Computed values

Task: estimate the MGGAC result for neutral Se_S in NbMoSSe3 (Pmm2, #25) (24-atom supercell).
Answer: average DOS within approximately ±0.4 eV of the Fermi level 0.433 states/eV per atom

Q: What does DFT (PBEsol) give for As_Ge (5-fold site) in La3Pd4Ge4 (C2/m, #12) (1 of 12 replaced)?
A: The average DOS within approximately ±0.4 eV of the Fermi level is 0.660 states/eV per atom.